Crystal; Symmetry; Functional; Result
Ge2TeI2; R-3m; DFT (r2SCAN); optical permittivity ε_opt 14.05
rhombohedral zirconium vanadate; R-3m, No. 166; DFT (r2SCAN); "optical permittivity ε_opt 3.54; lowest optical phonon frequency -25 cm⁻¹; highest zone-centre vibrational frequency including the LO shift 1025 cm⁻¹; greatest of the three principal refractive indices 1.90; maximum principal-axis Born charge Z* for Zr 8.20 e"
monoclinic TiPN3; Cc, No. 9; DFT (r2SCAN); "optical permittivity ε_opt 6.31; frequency of the lowest-lying optic mode at the zone centre 177 cm⁻¹; highest zone-centre vibrational frequency including the LO shift 1153 cm⁻¹"
rhombohedral RbLuS2; R-3m, No. 166; DFT (r2SCAN); optical permittivity ε_opt 4.57
trigonal W(BO3)2; P-3, No. 147; DFT (r2SCAN); optical permittivity ε_opt 4.05
triclinic MgNbC2O5; P-1, No. 2; DFT (r2SCAN); optical permittivity ε_opt 3.63
trigonal cesium nonachlorodibismuthate; P-3m1, No. 164; DFT (r2SCAN); optical permittivity ε_opt 3.31
monoclinic ordered TlI1.5Br0.5; C2/m, No. 12; DFT (r2SCAN); optical permittivity ε_opt 6.58
K2TeS2; Cmc21; DFT (r2SCAN); optical permittivity ε_opt 5.73
tetragonal zirconium tetrachloride; I4_1/amd, No. 141; DFT (r2SCAN); optical permittivity ε_opt 4.60
trigonal YBiCu2S4; P3m1, No. 156; DFT (r2SCAN); "optical permittivity ε_opt 11.11; lowest optical phonon frequency 26 cm⁻¹; highest zone-centre vibrational frequency including the LO shift 352 cm⁻¹; in-phase vibration frequency of Cu and its periodic replicas 107 cm⁻¹"
NaGaTe2; I4/mcm; DFT (r2SCAN); optical permittivity ε_opt 8.36
tetragonal NaSi2BO6; P4_3, No. 78; DFT (r2SCAN); "optical permittivity ε_opt 2.42; lowest optical phonon frequency 68 cm⁻¹; highest zone-centre vibrational frequency including the LO shift 1226 cm⁻¹; width of the negative-permittivity region between 770 and 1250 cm⁻¹ 145 cm⁻¹"
orthorhombic Cs2PbO3; Cmcm, No. 63; DFT (r2SCAN); "optical permittivity ε_opt 3.70; frequency of the lowest-lying optic mode at the zone centre 15 cm⁻¹; highest zone-centre vibrational frequency including the LO shift 602 cm⁻¹"
orthorhombic ordered KTe0.5Se1.5; Pnma, No. 62; DFT (r2SCAN); optical permittivity ε_opt 5.01
cubic cesium strontium chloride; -; DFT (r2SCAN); optical permittivity ε_opt 2.48
trigonal SrPb2Se3; P-3m1, No. 164; DFT (r2SCAN); optical permittivity ε_opt 9.42
orthorhombic LiNdTi2O6; Pmc2_1, No. 26; DFT (r2SCAN); "optical permittivity ε_opt 5.15; lowest optical phonon frequency 123 cm⁻¹; highest zone-centre vibrational frequency including the LO shift 871 cm⁻¹; greatest of the three principal refractive indices 2.31; maximum principal-axis Born charge Z* for Ti 6.28 e"
rhombohedral diiodine hexaoxide; R-3, No. 148; DFT (r2SCAN); "optical permittivity ε_opt 7.34; frequency of the lowest-lying optic mode at the zone centre 43 cm⁻¹; highest zone-centre vibrational frequency including the LO shift 719 cm⁻¹; average frequency of the IR-active modes 47 cm⁻¹"
orthorhombic potassium oxalate; Cmmm, No. 65; DFT (r2SCAN); "optical permittivity ε_opt 2.32; frequency of the lowest-lying optic mode at the zone centre 74 cm⁻¹; highest zone-centre vibrational frequency including the LO shift 1739 cm⁻¹"
LiMgF3; Pna21; DFT (r2SCAN); "optical permittivity ε_opt 1.98; lowest optical phonon frequency 63 cm⁻¹; highest zone-centre vibrational frequency including the LO shift 648 cm⁻¹; reciprocal effective permittivity for polarons (1/ε∞ − 1/ε0) 0.421"
CsSnTaS5; P1; DFT (r2SCAN); optical permittivity ε_opt 5.66
LiBeN; P4/nmm; DFT (r2SCAN); "optical permittivity ε_opt 4.12; frequency of the lowest-lying optic mode at the zone centre 185 cm⁻¹; highest zone-centre vibrational frequency including the LO shift 972 cm⁻¹; wavenumber of the lowest infrared-active vibration 185 cm⁻¹; static birefringence 2.25"
BaNd2ZnO5; I4/mcm; DFT (r2SCAN); "optical permittivity ε_opt 4.44; frequency of the lowest-lying optic mode at the zone centre 76 cm⁻¹; highest zone-centre vibrational frequency including the LO shift 657 cm⁻¹; average frequency of the IR-active modes 167 cm⁻¹"